Computed values

Formula & System & Method & Remark & Result \\
\hline
amorphous SiO2 with 4.1 OH per nm² & HfCl4 adsorbed on a full inhibitor layer of bis(dimethylamino)dimethylsilane (bound by SiMe2(NMe2)2 + H* → SiC4H12N* + C2H7N; 2.1 per nm²), 1.45 nm² cell & transition-state theory on ωB97M-V//r2SCAN+rVV10 & not checked against measurements; one patch of a glass that a learned potential made; the slab has a lower form; with estimated vibrations & log10 k_des (k_des in s⁻¹) for desorption of the intact molecule at 150 °C 1.6 \\
W(110) (clean surface) & reaction Hf(NMe2)4 → C8H23HfN4* + H* (by C-H scission; Hf(NMe2)4 = tetrakis(dimethylamido)hafnium) at a full inhibitor layer of butanethiol (bound by BuSH → C4H9S* + ½ H2; 6.1 per nm²), 1.48 nm² surface unit cell & rev-vdW-DF2//r2SCAN+rVV10 & not checked against measurements; from a constrained structure, not a true saddle & transition-state energy relative to the separated reactants 7.02 eV; transition-state energy relative to the adsorbed state 7.43 eV; ΔE‡ shift of the TS level by the inhibitor (inhibited − uninhibited, best site on each) 10.06 eV \\